Compound & Space group & Theory & Remark & Result \\
\hline
NbAgCo₂Ni₂ & Imm2 & DFT (r2SCAN) & doubtful & volume 12.6 Å³ per atom \\
In₂Ga₄P₃Sb₃ & P3m1 & DFT-PBEsol & - & lowest ω_opt(Γ) (< 0 if imaginary) 29.10 cm-1 \\
Sc₄S₂TeSeH₄ & C2/m & PET-OMAD-S (machine-learned potential) & - & G_Hill 68.20 GPa; Young's modulus (Voigt–Reuss–Hill average) 167.1 GPa; Poisson's ratio (Hill) 0.225; polycrystalline longitudinal sound velocity 6.431 km/s; transverse sound velocity vt of the polycrystalline aggregate 3.831 km/s; θD from elastic constants 529.8 K \\
Ba₂LuPO₆ & Fm3̄m & vdW-DF2 & - & G_Hill 84.76 GPa; Young's modulus (Voigt–Reuss–Hill average) 211.7 GPa; elastic stiffness c11 227.3 GPa; elastic stiffness c12 97.14 GPa; elastic stiffness c44 101.2 GPa \\